isolated N adatom on Nb(100)
functional: r²SCAN+rVV10
remark: this method missed its lab check on barriers; the program warned about an electronic state
hopping diffusion barrier in the easiest direction: 1.703 eV

single W adatom on Al(111) with Mg in a quarter of its top layer
functional: r²SCAN+rVV10
remark: not checked against measurements; the adatom is metastable, as it's lower once it enters or rearranges the surface; functionals disagree on its spin; the added element's arrangement is assumed
hopping diffusion barrier in the easiest direction: 0.562 eV